Simulation summary

NbRu3Ta2 in P4/mmm, tetragonal by PBEsol → single-crystal elastic constant C33 348.9 GPa, single-crystal elastic constant C44 75.78 GPa, ν_VRH 0.353, polycrystalline P-wave velocity 5.141 km/s, transverse elastic wave velocity in the polycrystal 2.449 km/s, Debye temperature derived from elastic moduli 328.4 K
(001)-oriented CoMnSi surface in Pnma, orthorhombic, slab thickness = 6.8 Å by MACE-MPA-0 (machine-learned potential) → surface energy σ 2.21 J/m^2
(001)-oriented orthorhombic iron ditelluride surface, slab thickness = 9.6 Å by r2SCAN (remark: doubtful: it includes the strain energy of another functional's geometry) → surface energy σ 1.07 J/m^2
MoSTe in R3m, rhombohedral, two-dimensional crystal, 2L by r2SCAN (remark: doubtful) → work function 3.46 eV
NiFe in R-3m, (10-10) surface, 3.6 Å film by PBEsol → work function 4.67 eV
Pt4Se5STe2, sheet by PET-MAD-S 1.6+D3(BJ) (machine-learned potential) → alloy formation energy referenced to the corresponding Pt2Se3Te and Pt2S3Te sheets 0.985 meV per atom
HfZrTiN3 in P3m1, neutral N vacancy (next to 3 Hf and 3 Zr), 24-atom cell, from the pure elements by optB88-vdW (remark: doubtful: it includes the strain energy of another functional's geometry) → defect formation enthalpy ΔHf 3.92 eV
(0001)-oriented beta-germanium nitride surface, slab thickness = 4.6 Å by HSE06@PBE → E_vac − E_CBM 5.36 eV
(11-20)-oriented C2SiW surface in R3m, rhombohedral, slab thickness = 4.7 Å by r2SCAN → electronic density of states near the Fermi level (within about 0.2 eV) 0.426 states/eV per atom
PdZn, (101) film, about 9 Å thick by PBEsol → electronic density of states near the Fermi level (within about 0.2 eV) 0.327 states/eV per atom
NiSi2Ti in P4/mmm, tetragonal, Si_Ti^×, 32-atom supercell, elemental reference states by PET-OMat-S (machine-learned potential) → defect formation enthalpy ΔHf 3.21 eV
HfNi2Si2 in I4/mmm, tetragonal, Co_Ni, substitution level 1/10 by PW91 → electronic density of states near the Fermi level (within about 0.4 eV) 0.559 states/eV per atom